Computed values

We ran EAM (force field) on Ti2MoPd (Fm-3m) and found that its volume is 16.9 Å³/atom.

We ran rev-vdW-DF2 on Ga2BN3 (Amm2) and found that its computed band gap is 2.30 eV.

We ran r²SCAN on a two-dimensional crystal of HfMoSn2Se8 (C2/m) (1 layer) (remark: not the ground state) and found that its net moment is 0.17 μB/atom.

When Cl substituting for S (site 2 of 2) in Na3BS3 (C2/c) (1 in 12) is calculated with HLE16, the net spin moment of the cell is 1.004 μB and the largest spin moment on one atom is 0.443 μB.

When TiPt8 (I4/mmm) is calculated with PBEsol+DMFT, the largest lasting moment of a d shell in the paramagnet is 0.000 μB, the largest instantaneous moment of a d shell is 1.543 μB and the mass enhancement of the quasiparticles is 1.004.

We ran SevenNet-l3i5 (machine-learned potential) on a (1 1 0)-oriented VMnFeCo surface (F-43m) (6.0 Å film) and found that its surface energy is 2.52 J/m2.

When a sheet of Ni2PTe2 (P63/mmc) (2 layers) is calculated with r2SCAN+rVV10, the work function is 4.50 eV.

We ran r2SCAN+D3(BJ)+SOC on B substituting for P (B_P) in BaPdP (P213) (1 in 16) (remark: doubtful: it includes the strain energy of another functional's geometry) and found that its substitution energy is 2.50 eV.

When Ge substituting for Ga (Ge_Ga) (4-fold site) in ordered Mg0.5Zn0.5Ga2O4 (R3m) (1 in 16) is calculated with HSE06, the computed widest gap near the Fermi level is 3.362 eV and the computed gap between filled and empty levels is 0.000 eV. Measurements on undoped Mg0.5Zn0.5Ga2O4 (alloy, spinel, Fd-3m) find a band gap of 4.75 eV (single crystal).

When a neutral Pt vacancy in BaPtZn (P63/mmc) (24-atom cell, from the pure elements) is calculated with rev-vdW-DF2 (remark: doubtful: it includes the strain energy of another functional's geometry), the defect formation energy is 1.87 eV.

When Ta2Ru3Rh3 (Pm) is calculated with r2SCAN+SOC, the density of states within about 0.4 eV of the Fermi level is 0.871 states/eV per atom.

When Na2LaSbTe2S2 (P2/m) is calculated with PET-OMAD-S (machine-learned potential), the shear modulus (Hill average) is 15.85 GPa, the Young's modulus (Hill average) is 38.62 GPa, the highest zone-centre vibration of the computed cell is 212.3 cm⁻¹, the Poisson's ratio (Hill average) is 0.219, the longitudinal speed of sound in a polycrystal is 3.111 km/s and the transverse speed of sound in a polycrystal is 1.867 km/s.

When Sn3Ge2Si7 (P3m1) is calculated with HSE06, the computed widest gap near the Fermi level is 0.708 eV and the computed gap between filled and empty levels is 0.708 eV.

When As substituting for S (As_S) in a sheet of ordered GaSe0.5S0.5 (1 in 8) is calculated with MS-B86bl, the net spin moment of the cell is 1 μB and the largest spin moment on one atom is 0.236 μB.

We ran r²SCAN on P substituting for C (P_C) in W2C (Pbcn) (1 in 8) and found that its lattice constant a is 4.754 Å, its lattice constant b is 6.123 Å, its lattice constant c is 5.321 Å, its mean distance from the doped site to its 6 nearest neighbours is 2.308 Å and its change in volume per atom is 3.749 %.

We ran PBEsol on Fe substituting for Cr (Fe_Cr) in CrAu6In (P4/mmm) (1 in 4) (remark: not the ground state) and found that its substitution energy is 0.31 eV.